Computed values

Calculations on a Sb substitutional on Te (SbTe) in a sheet of Ag2TeI6 (1 in 4) with PBEsol+D3 yield a WF of 5.67 eV.

Calculations on the (100) surface of Rh2Pt in I4/mmm (5.4 Å film) with mBEEF yield a WF of 5.03 eV.

With DFT-HSE06, we obtain for the (010) MgZr3Pt2PdAl2 surface in Amm2, no. 38 (6.2 Å film) a WF of 3.63 eV.

Calculations on the (110) surface plane of hafnium vanadium carbide Hf2VC3 in I4/mmm, no. 139 (9.0 Å film) with DFT (LDA) yield a WF of 4.08 eV.